Simulation summary

We ran DFT (r2SCAN) on tetragonal FeS and found that its net spin moment is 0.0 μ_B/atom.
We ran r2SCAN+U on Sc2GaTiO5 [P63/mmc] (remark: the magnetic order is undecided) and found that its net spin moment is 0.1 μ_B/atom.
We ran DFT (r2SCAN) on AuCo2Cu2CaGe2O12 [Pnnn] and found that its net spin moment is 0.1 μ_B/atom.
When VAg2LiO4 [P2/c] is calculated with DFT (r2SCAN), the net spin moment is 0.0 μ_B/atom.
We ran DFT (r2SCAN) on RhN3O6 [R-3] and found that its net spin moment is 0.0 μ_B/atom.
When Ir2CoNiO6 [R3] is calculated with r2SCAN+U, the net spin moment is 0.3 μ_B/atom.
We ran r2SCAN+U on CaNiScO4 [P21] and found that its net spin moment is 0.0 μ_B/atom.
We ran DFT (r2SCAN) on ScZnO [I4/mmm] and found that its net spin moment is 0.0 μ_B/atom.
When RuCo3 [P63/mmc] is calculated with DFT (r2SCAN), the net spin moment is 1.6 μ_B/atom.
We ran DFT (r2SCAN) on MnPtO4 [I41md] and found that its net spin moment is 0.0 μ_B/atom.
When ScPmSiO5 [P-1] is calculated with DFT (r2SCAN) (remark: 4f moments left out), the net spin moment is 0.0 μ_B/atom.
We ran DFT (r2SCAN) on CdPt2Th2 [P4/mbm] and found that its net spin moment is 0.0 μ_B/atom.
We ran DFT (r2SCAN) on RuSiO4 [C2/m] and found that its net spin moment is 0.0 μ_B/atom.
We ran DFT (r2SCAN) on Pd5CaC3 [P-3] (remark: the magnetic order is undecided) and found that its net spin moment is 0.0 μ_B/atom.
We ran r2SCAN+rVV10 on Bi3MnCa6N2 [I4/mmm] (remark: the magnetic order is undecided) and found that its net spin moment is 0.4 μ_B/atom.
We ran r2SCAN+rVV10 on HfMg2Se4 [Cmmm] and found that its net spin moment is 0.0 μ_B/atom.
When Mn2Zn4Ba2As2Te5 [P-3m1] is calculated with r2SCAN+rVV10, the net spin moment is 0.0 μ_B/atom.
When Al2O5C [Pca21] is calculated with HSE06+D3, the net spin moment is 0.0 μ_B/atom.
We ran r2SCAN+rVV10 on Zn2MnWS6 [Pc] and found that its net spin moment is 0.0 μ_B/atom.
We ran r2SCAN+rVV10 on SrC3 [P63/mmc] and found that its net spin moment is 0.0 μ_B/atom.
When SrMnSiO5 [P63/mmc] is calculated with r2SCAN+U, the net spin moment is 0.0 μ_B/atom.
We ran DFT (r2SCAN) on Co3H2 [P-31c] and found that its net spin moment is 1.0 μ_B/atom.
When SrY2ZnO5 [P4/ncc] is calculated with DFT (r2SCAN), the net spin moment is 0.0 μ_B/atom.
When SCl7I [P1] is calculated with HSE06+D3, the net spin moment is 0.0 μ_B/atom.